At the LDA level, MgZnCd<sub>2</sub>Te<sub>4</sub> (No. 8) (+3% equibiaxial strain in (010)) shows an elastic strain energy of 13.41 meV atom⁻¹ and an average in-plane normal stress (+ tensile, − compressive) of 2.320 GPa. At the GGA-PBEsol level, RuCuAl<sub>2</sub> (No. 160) (at the lattice parameters of AgCuAl<sub>2</sub>) shows an ab-plane electron-phonon resistivity at 300 K of 55.62 uOhm cm, a ρ<sub>ph</sub>(300 K) along c of 19.98 uOhm cm, a λ of 0.690 and an electron MFP at 300 K of 3.555 nm. At the HSE06 level, TaSi (No. 187) shows an average volume per atom of 15.8 Å³ per atom. At the PET-MAD-S 1.6+D3(BJ) (machine-learned potential) level, RbRhSe<sub>2</sub> (No. 160) shows a Voigt–Reuss–Hill shear modulus of 31.60 GPa, a Hill Young's modulus E<sub>H</sub> of 80.67 GPa, a c<sub>11</sub> of 109.6 GPa, a c<sub>12</sub> of 43.04 GPa, a c<sub>13</sub> of 37.67 GPa and a c<sub>33</sub> of 88.84 GPa.